Task: estimate the r2SCAN+rVV10 result for antipolar o-Hf0.5Zr0.5O2 (Pbca) with 9.38% Co cation substitution compensated by 4.69% vacancies on the O sublattice (stress-free, one quasi-random Zr15Hf14Co3O61 cell).
Answer: Bader charge of Co (average) 1.38 e, Bader charge of Hf (average) 2.72 e, Bader charge of Zr (average) 2.68 e and Bader charge of O (average) -1.35 e